When ordered InSe0.75S0.25 (P3m1, #156) is calculated with SevenNet-0+D3(BJ) (machine-learned potential), the formation energy is -0.52 eV per atom.

When KScPb2O6 (Amm2, #38) is calculated with revPBE (remark: doubtful), the density of states within about 0.2 eV of the Fermi level is 0.056 states/eV per atom.

We ran DFT-PBEsol on YIn2GaN4 (Pmm2, #25) (remark: doubtful) and found that its density of states within about 0.2 eV of the Fermi level is 0.066 states/eV per atom.

When rutile-type IrO2 is calculated with DFT-PBEsol, the density of states within about 0.2 eV of the Fermi level is 0.507 states/eV per atom.

We ran DFT-PBE on tetragonal InTe (I4/mcm, #140) (P = 6 GPa) and found that its lattice constant a is 7.969 Å, its lattice constant c is 6.986 Å, its density is 7.258 g/cm³, its mean distance to the nearest neighbour is 2.965 Å, its shortest distance from Te to its first shell of neighbours is 2.831 Å and its longest distance from Te to its first shell of neighbours is 2.831 Å. When InTe (B37, I4/mcm) at ambient pressure is measured, a = 8.444, c = 7.136 Å. When InTe (tetragonal, I4/mcm) at ambient pressure is measured, the density is 6.29 g/cm³.

We ran HSE06@PBE on MgCdZnO3 (P3m1, #156) ((11-20) in-plane biaxial strain of +2%, no out-of-plane cell relaxation) and found that its computed band gap is 2.47 eV.

When ordered LiTa0.5Nb0.5O3 (R-3, #148) is calculated with CHGNet 0.3.0 (machine-learned potential), the lowest optical phonon at the zone centre (negative if imaginary) is -46.73 cm⁻¹.

When Fe2Co2Mn (I4mm, #107) is calculated with DFT-PBE (remark: doubtful: it includes the strain energy of another functional's geometry), the formation energy is 0.27 eV per atom.

We ran SevenNet-l3i5 (machine-learned potential) on ordered Mg0.5Zn0.5O (P3m1, #156) and found that its energy relative to the Cm structure is -3.32 meV/atom.

When ordered Si0.5Ge0.125Sn0.375 (P2, #3) is calculated with DFT-r2SCAN, the density of states within about 0.2 eV of the Fermi level is 0.015 states/eV per atom.

When ZrV2N3 (I4/mmm, #139) (in the ZrTi2N3 lattice) is calculated with DFT-PBEsol, the density of states within about 0.2 eV of the Fermi level is 0.692 states/eV per atom.

We ran DFT-r2SCAN on YLuTa2O8 (P2) (+1.2% biaxial strain in the (010) plane) and found that its lattice constant a is 5.155 Å, its lattice constant b is 5.379 Å, its lattice constant c is 5.345 Å, its density is 8.496 g/cm³, its mean distance to the nearest neighbour is 1.984 Å and its shortest distance from Ta to its first shell of neighbours is 1.876 Å.

We ran LDA+U on CoCl2 (C2/m, #12) (remark: not the ground state) and found that its largest spin moment on one atom is 2.653 μB. In the lab, CoCl2 (R-3m) shows an ordered moment of 3.15 μB (for Co, 4.2 K).

We ran AM05 on CdCuV2O7 (C2) and found that its net magnetic moment is 0.09 μB per atom.

When Mg3FeTe4 (P-4m2, #115) is calculated with DFT (LDA), the computed band gap is 0.00 eV.

We ran PBEsol+D3(BJ) on MgSnO2 (P4mm, #99) and found that its computed smallest direct gap is 1.854 eV.